{"formula": "Rh + Os system (two neutral atoms in free space)", "case": "lowest-energy spin-unrestricted solution found", "xc": "scalar-relativistic r²SCAN", "⟨S²⟩ at 0.4 Å": 3.98, "⟨S²⟩ at 0.45 Å": 3.76, "⟨S²⟩ at 0.5 Å": 3.76, "⟨S²⟩ at 0.6 Å": 8.75, "⟨S²⟩ at 0.7 Å": 8.75, "⟨S²⟩ at 0.8 Å": 4.00}
{"formula": "amorphous Si3N4 with surface densities of 4.3 NH2 and 4.3 NH per nm²", "case": "reaction N-H* + Mo(NtBu)2(NMe2)2 → N-Mo(NtBu)2(NMe2)* + HNMe2 (Mo(NtBu)2(NMe2)2 = bis(tert-butylimido)bis(dimethylamido)molybdenum) at a full inhibitor layer of acetylacetone (enol) (bound by Hacac + NH2* → C5H7O2* + NH3; 3.4 per nm²), 1.16 nm² supercell, gas pressure 10 Pa", "xc": "transition-state theory on optB88-vdW//r²SCAN+rVV10", "remark": "not checked against measurements; crowded by its periodic images; from a constrained structure, not a true saddle; its edge-sharing tetrahedra may be unusually reactive; one patch of a glass that a learned potential made; the slab has a lower form; with estimated vibrations", "log10 of the surface reaction rate constant relative to the adsorbed state, k in s⁻¹, T = 250 °C": -61.5}
{"formula": "bare Cu(111)", "case": "reaction Zr(NMe2)4 → Zr(NMe2)3* + NMe2* (Zr(NMe2)4 = tetrakis(dimethylamido)zirconium) at a full inhibitor layer of acetylacetone (enol) (bound by Hacac → C5H7O2* + ½ H2; 2.7 per nm²), less one molecule per cell,, 1.48 nm² cell", "xc": "r²SCAN+rVV10", "remark": "the inhibitors move aside, over an unknown barrier", "partial charge of the reacting Zr atom at the transition state from Bader analysis [e]": 2.23, "partial charge of the reacting N atom at the transition state from Bader analysis [e]": -1.15}
{"formula": "bare RuAl (110) substrate", "case": "surface Ru atom (bonded to H, 6 Al and 4 Ru, and to Si of the adsorbate; 0.2 Å above the adsorbate-free surface's top heavy atom) beside intact adsorbed SiH3, adsorbed at an areal density of 1.00/nm²", "xc": "RPBE ΔSCF on r²SCAN+rVV10 geometries", "remark": "its lab check passed, but had no case like this; partly dissociated, with a bond stretched by over 18%; at best metastable, as a reacted form is lower", "Ru 3d5/2 core-level shift with respect to the substrate line [eV]": 0.29}
{"formula": "B-Nb2O5", "sg": "C2/c", "case": "interstitial Cl", "xc": "HSE06", "remark": "a lower state may be missing; the host's gap is unsure; this method missed its lab check", "(1+/1-) level relative to the valence band maximum [eV]": 2.74, "(1+/1-) level's depth below the conduction band minimum [eV]": 1.43}
{"formula": "Hf0.5Zr0.5O2 in the tetragonal P42/nmc phase with 12.5% yttrium and 6.25% tungsten substitution on the cation sublattice", "case": "fully relaxed, single Hf13Zr13Y4W2O64 SQS", "xc": "r²SCAN+rVV10", "remark": "the tetragonal cell is distorted, and is tetragonal only on average", "mean BEC of Y [e]": 3.99, "mean BEC of Hf [e]": 5.31, "mean BEC of Zr [e]": 5.39, "mean BEC of W [e]": 6.87, "mean BEC of O [e]": -2.64}
{"formula": "Br-covered TiN(100) at a coverage of 8.4 Br atoms/nm², starting from the clean surface", "case": "surface area of 0.71 nm² per cell", "xc": "r²SCAN+rVV10", "remark": "from a provisional projection", "mean Br-Ti ICOHP for added Br bonded to 1 Ti [eV]": -4.43, "mean Br-Ti bond order (ICOBI) for added Br bonded to 1 Ti": 1.02}
{"formula": "single oxygen vacancy near the interface between (100)-oriented orthorhombic Hf0.5Zr0.5O2 and the amorphous SiO2 beneath it", "case": "1.8 Å into the amorphous SiO2 from interface 1, total charge 0, reaction: Si-Si + H2 → Si-H + H-Si", "xc": "r²SCAN+rVV10", "remark": "one path at one site in one model; the products have a lower arrangement; not checked against measurements", "FS energy referenced to the separated reactants, neutral site and gas-phase H2 [eV]": 0.39}
{"formula": "amorphous Al2O3 with 7.2 OH per nm²", "case": "reaction O-H* + Mo(MeCp)(CO)2(NO) → O-Mo(CO)2(NO)* + MeCpH (Mo(MeCp)(CO)2(NO) = dicarbonyl(methylcyclopentadienyl)(nitrosyl)molybdenum) at a full inhibitor layer of aniline (bound by aniline + OH* → C6H6N* + H2O; 4.5 per nm²), less one molecule per cell,, 1.11 nm² cell, gas at 10 Pa", "xc": "transition-state theory on optB88-vdW//r²SCAN+rVV10", "remark": "not checked against measurements; from a constrained structure, not a true saddle; one patch of a glass that a learned potential made; the slab has a lower form; with estimated vibrations", "log10 of the surface reaction rate constant relative to the adsorbed state, k in s⁻¹, T = 250 °C": -35.1}
{"formula": "one Al atom on free-standing monolayer 1H-WS2 with a vacancy of one W and three of its S neighbours (cut from the upper face)", "case": "where it lands from above, in a periodic sheet of 77 atoms", "xc": "HSE06+rVV10 on r²SCAN+rVV10 geometries", "highest occupied level relative to vacuum on the atom side [eV]": -5.87, "ε_LUMO relative to E_vac on the atom's side [eV]": -5.15}
{"formula": "Si(OEt)4 adsorbed on Ru(0001), with a full layer of H in fcc hollows", "case": "not dissociated, surface concentration 0.99E14 cm-2", "xc": "r²SCAN+rVV10", "surface deformation energy [eV]": 0.01, "E(adsorbate in adsorbed geometry) − E(relaxed free adsorbate) [eV]": 0.09, "interaction energy of the deformed adsorbate and surface [eV]": -1.03, "Ec^nl contribution to E_ads [eV]": -0.81}
{"formula": "(30-31)[1-210] symmetric tilt grain boundary of hcp Os", "xc": "r²SCAN + Landauer transport", "remark": "this method missed its lab check; may not be converged", "area-specific resistance [fΩ m²]": 1.08, "1 − T̄ (T̄ = mean electron transmission probability) [%]": 56.0, "Landauer conductance per unit area [×10¹⁵ S/m²]": 0.5171}
{"formula": "adsorbate-free monoclinic HfO2(001) surface", "case": "ordered monolayer of the carboxylic acid C13H26O2 (R-COOH → RCOO* + H*, R = dodecyl, H* on a surface anion), packing density 2.53 molecules/nm², 2 per supercell", "xc": "rev-vdW-DF2", "remark": "this kind of calculation missed its lab check; includes a rearrangement of the surface", "SAM thickness (uncoated surface's top atom to molecules' top atom, H atoms excluded) [Å]": 9.4}
{"formula": "amorphous In-Zn-O with In:Zn = 1:3", "case": "Zn atom (bonded to 4 O; 2.59 Å from the defect) at an O vacancy holding one H (charge -1; as H on metal; the missing O was bonded to 1 In and 3 Zn; nearest metals In at 1.4 Å, Zn at 1.8 Å, Zn at 2.1 Å, Zn at 2.7 Å and Zn at 3.3 Å)", "xc": "r2SCAN", "remark": "such values missed their lab check; a learned potential made the glass; it may ionize in a larger cell; metals trap two of the electrons, and in HSE06 such forms are almost never as stable as charge +1; the sign means little, as η is near 1", "QCC C_Q for Zn-67 [MHz]": 22.9, "quadrupolar asymmetry parameter ηQ": 0.98}
{"formula": "aqueous Si(OH)F2-OSiH3 + HF2⁻ reaction (Si–O cleavage, SiO2 cluster model)", "case": "3 additional explicit water molecules, 1 M etchant, associative mechanism", "xc": "ωB97M-V/SMD//B3LYP-D4", "remark": "this method missed its lab check", "reactant-complex free energy at 25 °C, referenced to the free reactants [kJ/mol]": 14.7, "free energy of the Si–F bond-forming transition state TS1 relative to the isolated reactants at 25 °C [kJ/mol]": 26.0, "Gibbs free energy of the first intermediate (adduct) relative to the separated reactants at 25 °C [kJ/mol]": -6.5, "ΔG(separated reactants → TS2) for Si–F bond formation with transfer of H at 25 °C [kJ/mol]": 24.8, "Gibbs energy ΔG of the 2nd intermediate (addition complex) relative to the infinitely separated reactants at 25 °C [kJ/mol]": 9.3, "Int3 adduct free energy vs. free reactants (25 °C) [kJ/mol]": -5.4}
{"formula": "Mg/Ta co-substituted wurtzite AlN with cation-site fractions of 25% Mg and 12.5% Ta", "case": "(0001) film, εxx = εyy = +2%, single SQS cell (Al30Mg12Ta6N48)", "xc": "r2SCAN", "remark": "not checked against measurements", "ε⊥(0) relative to c at fixed strain": 9.24, "static dielectric constant along c at fixed strain": 12.21}
{"formula": "Cd + Ir system (two neutral atoms in free space)", "case": "lowest-energy spin-unrestricted solution found", "xc": "scalar-relativistic ωB97M-V", "remark": "unlike r2SCAN's", "net number of unpaired electrons at 0.45 Å": 3, "net number of unpaired electrons at 2.2 Å": 1}
{"formula": "the gas-phase dissociative ionization e⁻ + Al(iPr)2 → Al(iPr) + iPr⁺ + 2 e⁻", "xc": "r²SCAN-D4//ωB97X-D3(BJ)", "remark": "not checked against measurements", "Eth (thermochemical, 0 K) [eV]": 8.95}
{"formula": "a 2-atom Co cluster on Si(111), with one CH3 on each top Si atom", "case": "unreacted with the surface", "xc": "PBEsol", "remark": "the same calculation in r2SCAN+rVV10 missed its lab check; may include a change of the surface itself; an atom lies within the surface; a much lower form may have been missed; the flat form isn't level", "energy of the heaped or upright form less the flat-lying form [eV]": 5.93}
{"formula": "SiH3CH2CHCH2 on Co/Si-terminated CoSi(100)", "xc": "r²SCAN+rVV10//rev-vdW-DF2", "remark": "the same calculation in rev-vdW-DF2 missed its lab check; some starts fell apart, so it may be short-lived; the slab's lower magnetic state isn't used", "adsorption energy ΔE_ads (exothermic negative) [eV]": -2.53, "ΔE_form with CH4, SiH4 and H2 gases as the energy reference [eV]": 0.88}
{"formula": "α-quartz SiO2", "sg": "P3_221", "case": "point defect Cu_i, net spin moment: 1 μB for charge 0, 0 μB for charge -1, metastable defect configuration for charge 0", "xc": "r²SCAN + one-dimensional multiphonon theory with HSE06 coupling", "remark": "one charge is never the lowest (negative U); other routes probably dominate; such values missed their lab check badly, and real capture can be far faster", "σp(T = 300 K) for direct multiphonon capture of a hole at a defect of charge -1 [cm²]": 2.9e-21}
{"formula": "interstitial molecular N2 in amorphous gallium zinc oxide (Ga:Zn = 2:1)", "case": "void-edge site that at charge 0 holds an end-on N2 molecule, distal N not bonded to a metal, proximal N 2.20 Å from Zn, Fermi energy at the conduction band bottom, N2 gas as reference", "xc": "HSE06", "remark": "a learned potential made the glass; not checked against measurements; without dispersion; one site in one model", "E_form, charge state 0 [eV]": 1.35}
{"formula": "4H-SiC", "sg": "P6_3mc", "case": "V_C–B_Si center, 4H polytype, charge -1, on the C site with 4 Si at 1.88 to 1.90 Å and the Si site with 4 C at 1.88 to 1.89 Å, atom: C with 1 B at 1.63 Å and 3 Si at 1.90 to 1.92 Å, 1.6 Å from the defect", "xc": "r²SCAN ΔSCF", "remark": "such values missed their lab check", "C 1s XPS chemical shift vs. the equivalent site in the defect-free crystal [eV]": -0.17, "ΔEB(C 1s) relative to the perfect-crystal C site average [eV]": -0.20, "initial-state component of the carbon 1s XPS chemical shift, referenced to the same crystallographic site in the defect-free host [eV]": -0.14, "final-state contribution to the C 1s core-level shift relative to the same site in the perfect crystal [eV]": -0.03}
{"formula": "clean W(110)", "case": "MoO2Cl2 adsorbed on a full inhibitor layer of bis(dimethylamino)dimethylsilane (bound by SiMe2(NMe2)2 → SiC4H12N* + C2H6N*; 1.3 per nm²), less one molecule per cell,, A = 1.48 nm² per cell", "xc": "transition-state theory on r²SCAN+rVV10", "remark": "not checked against measurements; with estimated vibrations", "Arrhenius desorption activation energy of the intact molecule at 400 °C [eV]": 4.41, "log10 of the attempt frequency for molecular desorption in s⁻¹ at 400 °C": 18.0, "log10 k_des (k_des in s⁻¹) for desorption of the intact molecule at 250 °C": -24.6, "log10 k_des (k_des in s⁻¹) for desorption of the intact molecule at 400 °C": -15.0, "log10 k_des (k_des in s⁻¹) for desorption of the intact molecule at 550 °C": -9.0}
{"formula": "bare W(110) versus AlN(0001), with NH2 on three in four of the top Al atoms and NH3 on the rest", "case": "initial uptake of tetrakis(dimethylamido)hafnium after the inhibitor (dimethylamino)trimethylsilane (100 Pa; a full layer wherever it stays), precursor at 10 Pa", "xc": "transition-state theory on rev-vdW-DF2//r²SCAN+rVV10 (no better than guessing on published processes)", "remark": "this method missed its lab check on sticking probabilities; first steps on ideal surfaces, not a film's selectivity; this approach missed its lab check on selectivity; uptake on W(110) may be too high", "log10 of the relative uptake rate on W(110) versus AlN at 150 °C": -3.1, "log10 of the relative uptake rate on W(110) versus AlN at 250 °C": -3.0, "log10 of the relative uptake rate on W(110) versus AlN at 350 °C": -2.9}
{"formula": "wurtzite GaN", "sg": "P63mc", "case": "Ni on Ga's site, net spin 3 μB at charge 0 and 2 μB at charge -1", "xc": "HSE06 + one-dimensional multiphonon theory", "remark": "other routes probably dominate; such values missed their lab check badly, and real capture can be far faster", "σp(T = 300 K) for direct multiphonon capture of a hole at a defect of charge -1 [cm²]": 4e-18, "σp(T = 150 K) for direct multiphonon capture of a hole at a defect of charge -1 [cm²]": 3.1e-18, "σp(T = 450 K) for direct multiphonon capture of a hole at a defect of charge -1 [cm²]": 9.9e-18, "direct multiphonon rate coefficient for hole capture at T = 300 K into the defect with initial charge q = -1 [cm³/s]": 4.1e-11, "activation energy of the hole capture cross section near 300 K for charge state -1 [eV]": 0.04}
{"formula": "cubic InP", "sg": "F-43m", "case": "compression ∥ [110], all other σij = 0", "xc": "PBEsol", "remark": "not checked against measurements; in r2SCAN an instability sets in before the peak", "ideal compressive strength σc (first local maximum in true stress) [GPa]": 18.8, "compressive engineering strain at peak stress [%]": 18}
{"formula": "amorphous Ta2O5 surface with an OH density of 4.7 nm⁻²", "case": "reaction O-H* + HfCl4 → O-HfCl3* + HCl at a full inhibitor layer of trimethoxy(propyl)silane (bound by Si(nPr)(OMe)3 + H* → SiC5H13O2* + CH4O; 1.6 per nm²), 1.27 nm² supercell, gas pressure 10 Pa", "xc": "transition-state theory on HSE06-D3(BJ)//r²SCAN+rVV10", "remark": "not checked against measurements; one patch of a glass that a learned potential made; the slab has a lower form; with estimated vibrations", "Arrhenius parameter Ea for the rate constant from the adsorbed state at 250 °C [eV]": 0.77, "log10 of the surface reaction rate constant relative to the adsorbed state, k in s⁻¹, T = 250 °C": 5.7, "log10 of the backward rate constant (s⁻¹) at 250 °C": 9.5, "EA (Arrhenius) for volatile product desorption at 250 °C [eV]": 0.37, "log10 of the desorption rate constant of the gaseous product in s⁻¹ at 250 °C": 11.9, "log10 of the reactive sticking coefficient at 250 °C": 0.0}
{"formula": "1H-AlCaSi", "sg": "P-6m2", "case": "DFT-r2SCAN optimised crystal structure", "xc": "HSE06", "⟨vF⟩ [×10⁵ m/s]": 8.15}
{"formula": "SiO2 on the polar faces of GaN", "case": "Ga atom (bonded to 1 H at 1.54 Å and 3 O at 1.87 to 1.92 Å; bonded to the added H; 2.2 Å into the amorphous SiO2 from the interface at the N face (000-1) of GaN) at interstitial H (charge -1; 3.7 Å into the amorphous SiO2 from the interface at the N face (000-1) of GaN) in a stack", "xc": "PBEsol ΔSCF on HSE06 geometries", "remark": "atoms' shifts narrowly missed their lab check; one small model of the interface; includes this model's interface dipole; not converged with the cell's size", "Ga 2p CLS vs. the mean BE in the defect-free GaN interior [eV]": -0.60, "Ga 2p binding energy shift due to initial-state effects, relative to the line averaged over the GaN interior before the defect is introduced [eV]": -1.58}
{"formula": "monoclinic ZnGaInO4", "sg": "P2/m", "case": "V_Ga–Al_Ga center, Ga and Zn ordered in rows, charge -2, spin 1/2, about Cs symmetry, nucleus: O with 1 Al at 1.91 Å and 3 In at 2.21 to 2.24 Å, 2.61 Å from the atom with the most spin", "xc": "HSE06", "principal component of A(¹⁷O) with the smallest absolute value [MHz]": 1.65, "intermediate-magnitude principal value of the ¹⁷O hyperfine tensor [MHz]": 1.76, "oxygen-17 hyperfine interaction tensor eigenvalue farthest from zero [MHz]": -19.7, "core contribution to the ¹⁷O Fermi contact term [MHz]": 5.92}
{"formula": "perovskite SrTiO3 with 1 V_Sr + 1 V_O per 4 f.u.", "case": "0 K clamped monodomain response, lowest-energy atomic arrangement found, zero-stress geometry in P1, axes apc ≤ bpc ≤ cpc", "xc": "r²SCAN+rVV10 with PBEsol's Born charges and ε∞", "remark": "this method missed its lab check; functionals disagree over twofold along one direction; functionals disagree on whether it's polar; the cell is polar, so this may be a frozen ferroelectric's response; omits the quantum motion that keeps real SrTiO3 non-polar", "isotropic average of the static dielectric tensor": 40.3, "εa(0)": 36.5, "static dielectric constant along b": 64.5, "static permittivity parallel to the c axis": 19.8}